tungsten(IV) sulfide in P6₃/mmc, hexagonal, -2% (0001) biaxial strain; PBE+D3(BJ); lattice strain Δd/d0 of the (0001) planes: 0.668 %
GeSb2Te4, sheet; HSE06@PBE (remark: doubtful: differences from other cells or methods may come from unequal k-meshes, smearings or other settings); computed electronic band gap: 0.7 eV
CsCl-type iron monoaluminide, +1% uniaxial strain parallel to [001]; DFT (PBE); net spin moment: 0.4 Bohr magnetons per atom
ScLuO₃ (scandium lutetium oxide) in P3m1, trigonal, +3.6% (0001) biaxial strain; DFT (PBEsol); volume: 12 Å³ per atom
Hf₃Si₃N₈ in Imm2, orthorhombic; PET-OMAD-S+D3(BJ) (machine-learned potential); lowest zone-centre optic mode frequency (negative when imaginary): 86.45 cm⁻¹
layered perovskite Sr2RuO4 in I4/mmm, -2.25% biaxial strain in the (001) plane, other dimensions held; DFT (PBEsol); DOS within ~0.2 eV of EF: 0.410 states/eV per atom; energy relative to the unstrained structure: 19.29 meV per atom; half-trace of the in-plane stress tensor (compression negative): -10.72 GPa
In₂GaAlO₆ (indium gallium aluminum oxide) in P6̄m2, hexagonal; DFT (PBE); lattice parameter a: 3.327 Å; lattice constant c: 12.11 Å; mass density: 6.041 g/cc; ⟨dNN⟩: 1.984 Å; shortest Ga nearest-neighbour distance: 1.921 Å; first-shell Ga bond distance (max.): 1.999 Å
Al₄P₂BiSb in Pmm2, orthorhombic, +2.4% uniaxial strain parallel to [010]; MACE-MPA-0 (machine-learned potential); lowest zone-centre optic mode frequency (negative when imaginary): 56.82 cm⁻¹
PbHgSSe in Pmm2, orthorhombic, at 4.5 GPa; SCAN; DOS within ~0.2 eV of EF: 0.200 states/eV per atom; avg. Fermi velocity vF: 8.369 10⁵ m/s
ordered Zr₀.₇₅Ti₀.₂₅Se₂ in P4̄3m, cubic; HSEsol; computed electronic band gap: 1.0 eV
CsAgPb₂Br₆ (cesium silver lead bromide) in P4/mmm, tetragonal; PBE+D3; electron effective mass: 0.53 mₑ
W2S3Se in P3m1, at 3 GPa; GFN1-xTB (tight binding); computed minimum direct energy gap: 1.859 eV
SrSbP in P4/nmm, tetragonal, +2.4% (001) biaxial strain; DFT (PBEsol); energy relative to the unstrained structure: 12.12 meV per atom; half-trace of the in-plane stress tensor (compression negative): 2.716 GPa
CSi₇ in R3, rhombohedral; DFT (PBE); ΔEf: 0.3 eV atom⁻¹
MgZnGeSb2 in P-6m2; DFT (PBEsol); volume: 26 Å³ per atom
SrCd₂P₂ (strontium cadmium phosphide) in P3̄m1, trigonal, at 6 GPa; PET-OMat-S (machine-learned potential); volume: 22 Å³ per atom
HfTa₅C₆ (hafnium tantalum carbide) in P3̄m1, trigonal, +2.4% uniaxial strain parallel to [0001]; DFT (PBEsol); lattice parameter a: 3.140 Å; lattice constant c: 15.85 Å; mass density: 14.18 g/cc; ⟨dNN⟩: 2.235 Å; shortest C nearest-neighbour distance: 2.226 Å; first-shell C bond distance (max.): 2.289 Å
WMo7N8 in P-6m2, +1.6% biaxial strain in the (0001) plane, other dimensions held; DFT (PBE); DOS within ~0.4 eV of EF: 0.431 states/eV per atom; energy relative to the unstrained structure: 11.81 meV per atom; half-trace of the in-plane stress tensor (compression negative): 11.96 GPa
TiTaNb₅N₇ (titanium tantalum niobium nitride) in I4mm, tetragonal, at 4 GPa; PET-MAD-S 1.6 (machine-learned potential); volume: 10 Å³ per atom
h-BN in P63/mmc, -1% biaxial strain in the (0001) plane; GFN1-xTB (tight binding); energy relative to the unstrained structure: 6.400 meV per atom; half-trace of the in-plane stress tensor (compression negative): -11.41 GPa
BaPbSn₂F₈ (barium lead tin fluoride), two-dimensional crystal, biaxial strain ε∥ = +3%; hybrid DFT (HSE06); computed electronic band gap: 5.4 eV
Co₃Ni₂Si₁₀ (cobalt nickel silicide) in R3̄m, rhombohedral, -2% uniaxial strain parallel to [11̄00]; DFT (PBEsol); volume: 13 Å³ per atom
Cu₂PbZrSe₄ (copper lead zirconium selenide) in Pm, monoclinic; PET-OMat-S (machine-learned potential); isotropic shear modulus μ (Hill approximation): 24.58 GPa; Hill Young's modulus EH: 64.84 GPa; VRH Poisson's ratio: 0.319; longitudinal sound velocity vl (polycrystalline): 3.736 km s⁻¹; speed of sound (shear waves, polycrystal): 1.926 km s⁻¹; Debye temperature derived from elastic moduli: 225.0 K
ordered Mg₀.₇₅Zn₀.₂₅Se in Cmmm, orthorhombic; LDA+U (remark: doubtful); harmonic average of the effective mass of holes over crystal directions: 0.555 mₑ